DFT results

In-Ga-Zn oxide (amorphous, 3:1:1 metal atomic ratio), O atom (neighbours In at 2.07 Å (which has 4 O), In at 2.13 Å (4 O), In at 2.40 Å (6 O); 2.1 Å from the defect) at an O vacancy (charge +1; the missing O was bonded to 4 In; nearest metals In at 1.9 Å, In at 2.1 Å, In at 2.3 Å, In at 2.8 Å and Zn at 3.8 Å) | r2SCAN (remark: a learned potential made the glass; the structure isn't a minimum in HSE06; this form is never the stable one in HSE06) | net s spin on the atom (in its PAW sphere): 0.006 electrons | net p spin on the atom (in its PAW sphere): 0.071 electrons
N2H4 on Rh(211) with 9.4 preadsorbed NH per nm², lateral cell area: 1.07 nm² | rev-vdW-DF2 (remark: this method missed its lab check on clean surfaces) | adsorption energy (negative if bound): -0.72 eV | change in adsorption energy from the clean surface (positive if weaker): 1.06 eV
GaN, complex of a P substitutional on N and a N self-interstitial (P_N–N_i), global-minimum configuration found for each charge state | DD-r2SCAN (remark: not checked against measurements) | relaxation volume (charge +1, Fermi level at the valence band top): 18.0 Å³ | relaxation volume (charge +1, Fermi level at the conduction band bottom): 24.0 Å³ | slope of the formation energy with tensile biaxial strain in the (001) plane (charge +1, Fermi level at the valence band top): -467 meV/% | slope of the formation energy with tensile strain under uniaxial stress along [100] (charge +1, Fermi level at the valence band top, minimum over orientations): -210 meV/% | slope of the formation energy with tensile strain under uniaxial stress along [100] (charge +1, Fermi level at the valence band top, maximum over orientations): -86 meV/%
clean Cu(111), ordered monolayer of the phosphonic acid C2H7O3P (R-PO(OH)2 → RPO3H* + ½ H2, R = ethyl), 3.64 molecules/nm², 1 per cell | r2SCAN+rVV10 on rev-vdW-DF2 geometries (remark: this kind of calculation missed its lab check; such changes were mostly too negative) | change in work function on coating: -1.07 eV
Al2O3 in the amorphous state, reaction Al-O + HF → Al-F + H-O of one molecule with one Al-O bond, one bond selected for low E_TS, r = 1.85 Å, CN(attacked Al) = 5 O, CN(leaving O) = 3 Al, θ(Al–O–Al) = 92° and 145° relative to the bond | r2SCAN+rVV10 (remark: a learned potential made the glass) | calculated gap of the cell at Γ (before the molecule comes): 4.46 eV | calculated gap of the cell at Γ (with the molecule beside it, before it reacts): 4.52 eV
clean TiN (100) facet, reaction Mo(NtBu)2(NMe2)2 → Mo(NtBu)2(NMe2)* + NMe2* (Mo(NtBu)2(NMe2)2 = bis(tert-butylimido)bis(dimethylamido)molybdenum) at a full inhibitor layer of aniline (bound by aniline → C6H6N* + ½ H2; 4.5 per nm²), surface cell area 1.78 nm², p = 10 Pa | transition-state theory on rev-vdW-DF2//r2SCAN+rVV10 (remark: not checked against measurements; from a constrained structure, not a true saddle; its electronic state is in doubt; with estimated vibrations) | Arrhenius activation energy of the reaction from the adsorbed state (250 °C): 5.70 eV | log10 of the rate constant of the reaction from the adsorbed state in s⁻¹ (250 °C): -46.4
zinc-blende GaP (space group F-43m), Ge on P's site, charge -1, no free-carrier scattering, 1e20 defects/cm³ | HSE06 (partly with r2SCAN force constants) + T-matrix and Boltzmann transport (remark: the same calculation in r2SCAN missed its lab check on dopants that give free carriers; the defect's scattering is probably a little low) | reduction of the lattice thermal conductivity at 300 K: 44 % | added thermal resistivity at 300 K: 6.8 m K/kW
neutral In atom interacting with a neutral Hf atom in vacuum, lowest electronic state found, unrestricted calculation | scalar-relativistic ωB97M-V (remark: unlike r2SCAN's) | net number of unpaired spins (1 Å apart): 3 | net number of unpaired spins (1.6 Å apart): 1
wurtzite AlN with Ca on 8.33% of the cation sites and Hf on 8.33% of the cation sites, (0001) film at -3% biaxial strain, one quasi-random Al40Ca4Hf4N48 cell, single domain | LDA (remark: the same calculation in r2SCAN+rVV10 missed its lab check) | piezoelectric constant d33,f of a clamped film (along its normal): 3.33 pm/V
amorphous In-Ga-Zn oxide (In:Ga:Zn = 5:1:6), 30 In atoms, defect-free, quenched sample 2 | r2SCAN (remark: not checked against measurements; a learned potential made the glass) | standard deviation over atoms of the initial-state In 1s shift: 0.32 eV | lowest initial-state In 1s binding-energy shift (relative to their mean): -0.62 eV | highest initial-state In 1s binding-energy shift (relative to their mean): 0.90 eV
one oxygen atom introduced into the amorphous WSi2 structure, in one cell, at the highest saddle of the easiest endless path, with nearby atoms Si 1.76, Si 1.92, W 2.42, W 2.47, W 2.66 Å away | r2SCAN (remark: a learned potential made the glass) | Bader charge of O: -1.53 e | rough partial volume of O: 5.7 Å³ | largest displacement of a host atom (one of Si): 0.29 Å
polar Pca2₁ ZrO2 with cation-site fractions of 3.12% Ca and 3.12% Mo, cell relaxed to zero stress, single Zr30CaMoO64 SQS, lowest-energy polarization inversion path found with no imposed uniformity, 32 f.u. | r2SCAN (remark: not checked against measurements) | switching barrier: 15.2 meV per formula unit
the reaction SiF3CH3* → CH3* + SiF3* on Si-terminated MnP-type RhSi(011) (axes b < a < c) | rev-vdW-DF2 (remark: not checked against measurements) | reaction energy (each species adsorbed separately): -0.80 eV
hexagonal SiC (space group P6_3mc), P substituting for C at the (0001) stacking fault, (4,1) in Zhdanov notation,, 4H polytype, Zhdanov stacking sequence running towards the silicon face, in the +1 charge state | HSE06 on r2SCAN geometries (VASP) (remark: not checked against measurements; uncertain by about 0.005 eV from the potential step across the fault) | segregation energy (on the site nearest the fault plane, negative if bound, from the bulk's cubic site, from the side of the polar fault on which the guest's energy is lower): 0.101 eV | segregation energy (on the lowest site near the fault, negative if bound, from the bulk's cubic site, from the side of the polar fault on which the guest's energy is lower): 0.003 eV
OH-terminated amorphous SiO2 (4.1 OH nm⁻²), reaction O-[C4H12NSi]* + Ru(EtCp)(dmpd) → O-Ru(EtCp)* + [C4H12NSi]dmpd (Ru(EtCp)(dmpd) = (2,4-dimethylpentadienyl)(ethylcyclopentadienyl)ruthenium) at a full inhibitor layer of bis(dimethylamino)dimethylsilane (bound by SiMe2(NMe2)2 + H* → SiC4H12N* + C2H7N; 2.1 per nm²), less one molecule per cell,, surface cell area 1.45 nm², p = 10 Pa | transition-state theory on HSE06-D3(BJ)//r2SCAN+rVV10 (remark: not checked against measurements; from a constrained structure, not a true saddle; one patch of a glass that a learned potential made; the final products' energy is unknown; the reference layer relaxed to a lower form; the slab has a lower form; with estimated vibrations) | log10 of the net rate per site in s⁻¹, ignoring competing reactions (150 °C): -37.8 | log10 of the net rate per site in s⁻¹, ignoring competing reactions (250 °C): -30.9 | log10 of the net rate per site in s⁻¹, ignoring competing reactions (350 °C): -26.2
gas-phase reaction e + BCl2(OSiH3) → BCl(OSiH3) + Cl⁺ + 2e | CCSD(T)//ωB97X-D3(BJ) (remark: not checked against measurements) | thermochemical threshold energy at 0 K: 18.00 eV
H_i in a-Ga-Zn-O (Ga:Zn = 5:1), 174-atom model no. 2, E_F = E_CBM, chemical potential from ½H2 | HSE06 (remark: a learned potential made the glass; not checked against measurements; includes a lasting rearrangement of the glass) | formation energy at the most stable site (charge -1, as a hydroxyl beside two trapped electrons): -0.15 eV
the gas-phase dissociative electron attachment e⁻ + SeH(CF3) → SeH⁻ + CF3 | r2SCAN-D4//ωB97X-D3(BJ) (remark: not checked against measurements) | thermochemical threshold energy at 0 K: 0.47 eV
second intermediate in the aqueous cleavage of the Si-N bond of Si(NH2)3-NH2 (a cluster model of silicon nitride) by water (helped by ethylenediamine), 3 further explicit waters, etchant at 1 mol/L, associative path; at this point: adduct | B3LYP-D4/C-PCM | Si-N distance (bond to the leaving group): 2.132 Å | Si-O distance (new bond): 1.678 Å | angle between the new bond and the bond to the leaving group: 82 degrees
aqueous [Fe(C2H3N3)2(H2O)4]³⁺, octahedral, sextet, ligand bound by 2 ring N, protonated at ring N ×2; ligand, in any protonation state: 1,2,4-triazole | B3LYP-D4/C-PCM with 12 explicit outer waters | mean bond length from Fe to the ligand's ring N: 2.121 Å | mean bond length from Fe to water: 2.041 Å | number of hydrogen bonds donated to the outer waters: 9 | number of hydrogen bonds accepted from the outer waters: 4
cubic BN, interstitial Zn atom (Zn_i), 1×10²⁰ cm⁻³ of defects in the +2 charge state, neglecting phonon-carrier scattering | PBEsol (partly with r2SCAN force constants) + T-matrix and Boltzmann transport (remark: the same calculation in r2SCAN missed its lab check on dopants that give free carriers; the defect's scattering is probably a little low; from a small supercell, whose images affect the defect strongly) | lattice thermal conductivity at 300 K (with only the defect's force-constant change, as if it had no mass): 410 W/(m K)
cyclo[CH(SiI)CHCHCHCH] adsorbed on Si-terminated PtSi(011) (axes b < a < c) | RPBE//rev-vdW-DF2 (remark: the same calculation in rev-vdW-DF2 missed its lab check; some starts fell apart, so it may be short-lived) | formation energy (against HI(g), SiH4(g), CH4(g) and H2(g)): 5.28 eV
clean W(110) surface versus an a-SiO2 surface with 4.1 OH groups per nm², initial uptake of tricarbonyl(trimethylenemethane)ruthenium after the inhibitor acetylacetone (enol) (100 Pa; a full layer wherever it stays), precursor gas at 10 Pa | transition-state theory on r2SCAN+rVV10 (no better than guessing on published processes) (remark: this method missed its lab check on sticking probabilities; first steps on ideal surfaces, not a film's selectivity; one patch of a glass that a learned potential made; the limits are for a further step that takes 1 s or no time; the reference surface relaxed to a lower form; the slab has a lower form; this approach missed its lab check on selectivity; uptake on W(110) is rough) | lower limit of log10 of the uptake rate on W(110) over that on SiO2 (250 °C): -19.8 | lower limit of log10 of the uptake rate on W(110) over that on SiO2 (350 °C): -17.3 | upper limit of log10 of the uptake rate on W(110) over that on SiO2 (250 °C): -18.3 | upper limit of log10 of the uptake rate on W(110) over that on SiO2 (350 °C): -14.0
reaction Al(EtCp)I* → AlI* + (EtCp)* on Al/Ir-terminated IrAl(110) | optB88-vdW//rev-vdW-DF2 (remark: this method puts whole depositions too far uphill) | reaction energy (each species adsorbed separately): 0.03 eV
Te-site-doped 2H-MoTe2 (P63/mmc) with an atomic ratio As/(Te + As) of 2.08% (5.4×10²⁰ cm⁻³), undoped r2SCAN+rVV10 cell shape and volume, layered bulk with periodically placed neutral dopants | r2SCAN on r2SCAN+rVV10 geometries (remark: the same calculation in HSE06 missed its lab check) | change from spin-orbit coupling in the optical effective mass (undoped host with as many holes in rigid bands): -1 %
a single Ru adatom at an A step (with a square microfacet), with Zn in every third site of its edge, of Ru(0001) | transition-state theory on r2SCAN+rVV10 with PBEsol's prefactor (remark: this method missed its lab check on barriers; the adatom is metastable, as it's lower once it enters or rearranges the surface; the slab's magnetism may be an artefact; the added element's arrangement is assumed) | rate per path of hopping on the terrace (25 °C): 100 s⁻¹ | rate per path of hopping on the terrace (100 °C): 13000 s⁻¹ | rate per path of hopping on the terrace (250 °C): 3.3e+06 s⁻¹ | rate per path of hopping on the terrace (400 °C): 7.2e+07 s⁻¹
the reaction CHNH* → HCN* + H* on Si-terminated HfSi(210) (axes b < c < a) | rev-vdW-DF2 | N-H distance in the transition state (breaking bond): 1.51 Å | magnitude of the transition state's imaginary frequency (rigid slab): 1248 cm-1 | net Bader charge on the adsorbate in the transition state: -1.71 e | zero-point correction to the forward barrier: -0.22 eV
Hf0.5Zr0.5O2 (polar orthorhombic Pca2₁) doped with Ga on 6.25% of the cation sublattice and charge-balanced by vacancies on 1.56% of O sites, biaxially strained (-1%) (001) film, single Hf15Zr15Ga2O63 SQS, coherent polarization reversal through the tetragonal structure | r2SCAN+rVV10 | volume per cation site (at the transition state): 32.95 Å³ | calculated band gap (at the transition state): 4.08 eV
SiO2 on Si(001) (model 2), O atom (bonded to 2 Si at 1.61 to 1.65 Å with an angle of 138°; 2.4 Å from the defect's centre; 0.3 Å into the amorphous SiO2 from the interface) at an O vacancy with added H (charge 0; spin moment 1 μB; 1.1 Å into the Si from the interface) in a stack | r2SCAN ΔSCF on HSE06 geometries (remark: atoms' shifts narrowly missed their lab check; one small model of the interface; the mean of any spin-split line; the passivant doesn't stay bonded at the defect) | core-level O 1s binding-energy shift (relative to the mean line inside the amorphous SiO2 without the defect): -0.94 eV
the aqueous cleavage of the Si-H bond of Si(SiH3)3-H (a cluster model of silicon) by two HF, 3 further explicit waters, etchant at 1 mol/L, its parts already together, direct path with no adduct | r2SCAN-D4/SMD//B3LYP-D4 (remark: this method missed its lab check) | Gibbs energy of the reactant complex relative to the separated reactants (25 °C): 32.9 kJ/mol | Gibbs energy of the transition state relative to the separated reactants (Si-F forms, Si-H breaks and 5 H transfers, 25 °C): 89.9 kJ/mol | Gibbs energy of the product complex relative to the separated reactants (25 °C): -7.3 kJ/mol
elementary step *Al(CH3)2 + *MoF5 → *Al(CH3)2F + *MoF4 on the Mo(110) surface | harmonic transition-state theory on optB88-vdW//rev-vdW-DF2 (remark: the same calculation in rev-vdW-DF2 missed its lab check on barriers; only an estimate, as no saddle converged) | log10 of the forward rate constant in s⁻¹ (200 °C, per site at unit coverages): 12.9 | log10 of the forward rate constant in s⁻¹ (300 °C, per site at unit coverages): 12.8 | log10 of the forward rate constant in s⁻¹ (400 °C, per site at unit coverages): 12.7
orthorhombic InPdCa (space group Pnma), r2SCAN-relaxed structure, b < a < c | r2SCAN | ballistic conductance per area (across the (001) plane): 0.344 ×10¹⁵ S/m² | ballistic conductance per area (across the (100) plane): 0.386 ×10¹⁵ S/m² | ballistic conductance per area (across the (010) plane): 0.542 ×10¹⁵ S/m² | ballistic conductance per area (across the (110) plane): 0.534 ×10¹⁵ S/m² | ballistic conductance per area (across the (101) plane): 0.379 ×10¹⁵ S/m² | ballistic conductance per area (across the (011) plane): 0.517 ×10¹⁵ S/m²